Simulation summary

When Y4Co4Ga (C2/m) is calculated with r2SCAN, the modulus of elasticity in shear is 28 GPa and the E is 76 GPa. We ran r2SCAN on Sc3Se (Cmcm) and found that its modulus of elasticity in shear is 48 GPa and its E is 119 GPa. We ran r2SCAN on cubic pyrochlore yttrium digermanate and found that its modulus of elasticity in shear is 124 GPa and its E is 312 GPa. When Na2CdGeO4 (I-4) is calculated with r2SCAN, the modulus of elasticity in shear is 21 GPa and the E is 58 GPa. When W3TeO12 (P1) is calculated with r2SCAN+U, the modulus of elasticity in shear is 78 GPa and the E is 168 GPa. We ran r2SCAN on Sc4GeS2 (Cmcm) and found that its modulus of elasticity in shear is 52 GPa and its E is 133 GPa. When Zn2NiSeO6 (C2/c) is calculated with r2SCAN+U, the modulus of elasticity in shear is 60 GPa and the E is 160 GPa. When Cr2Ta2O11 (R-3m) is calculated with r2SCAN, the modulus of elasticity in shear is 33 GPa and the E is 77 GPa. We ran r2SCAN+rVV10 on GaAlSb2 (I-42d) and found that its modulus of elasticity in shear is 33 GPa and its E is 84 GPa. We ran r2SCAN on tritin tetraoxide (P2_1/c) and found that its modulus of elasticity in shear is 28 GPa and its E is 65 GPa. When Er6C3Te2 (P-3m1) is calculated with r2SCAN, the modulus of elasticity in shear is 49 GPa and the E is 123 GPa. We ran r2SCAN on Ta8CN7 (Fm-3m) and found that its modulus of elasticity in shear is 137 GPa and its E is 364 GPa. When Fe13Ge2 (C2/m) is calculated with r2SCAN, the modulus of elasticity in shear is 68 GPa and the E is 179 GPa. We ran r2SCAN on Ti2Ta5 (C2/m) and found that its modulus of elasticity in shear is 52 GPa and its E is 142 GPa. We ran r2SCAN+U on Cr4SnS8 (F-43m) and found that its modulus of elasticity in shear is 31 GPa and its E is 80 GPa. When Ba2Co2AlF11 (P3_2) is calculated with r2SCAN+U, the modulus of elasticity in shear is 24 GPa and the E is 64 GPa. We ran r2SCAN on AuSi (P6_3/mmc) and found that its modulus of elasticity in shear is 21 GPa and its E is 60 GPa. We ran r2SCAN on Hf3ZnN (Cmcm) and found that its modulus of elasticity in shear is 103 GPa and its E is 254 GPa. We ran r2SCAN on Ag2MnGeS4 (I-4) and found that its modulus of elasticity in shear is 16 GPa and its E is 43 GPa. We ran r2SCAN+rVV10 on ordered Mg0.2Zn0.8S (P3m1) and found that its modulus of elasticity in shear is 30 GPa and its E is 80 GPa. We ran r2SCAN on YNiO3 (Pnma) and found that its modulus of elasticity in shear is 89 GPa and its E is 233 GPa. We ran r2SCAN on Ti3PdC2 (P6_3/mmc) and found that its modulus of elasticity in shear is 79 GPa and its E is 209 GPa. We ran r2SCAN on Nb2VC2 (C2/c) and found that its modulus of elasticity in shear is 116 GPa and its E is 298 GPa. When La5SiTe4 (I4/m) is calculated with r2SCAN+rVV10, the modulus of elasticity in shear is 31 GPa and the E is 79 GPa. We ran r2SCAN+rVV10 on InSnS3 (P-31m) and found that its modulus of elasticity in shear is 11 GPa and its E is 29 GPa. When Zn3SeS2 (Cc) is calculated with r2SCAN, the modulus of elasticity in shear is 34 GPa and the E is 88 GPa. When cubic dititanium carbide is calculated with r2SCAN+rVV10, the modulus of elasticity in shear is 82 GPa and the E is 207 GPa. We ran r2SCAN on Nd2ZnSi3 (Imm2) and found that its modulus of elasticity in shear is 65 GPa and its E is 158 GPa. We ran r2SCAN on Zr2TaC2 (C2/c) and found that its modulus of elasticity in shear is 130 GPa and its E is 317 GPa. When Zr2RhCu (P2_1/m) is calculated with r2SCAN, the modulus of elasticity in shear is 40 GPa and the E is 109 GPa. When Hf3Ni4Si4 (Immm) is calculated with r2SCAN, the modulus of elasticity in shear is 121 GPa and the E is 300 GPa. When Ta13W3 (Amm2) is calculated with r2SCAN+rVV10, the modulus of elasticity in shear is 69 GPa and the E is 188 GPa.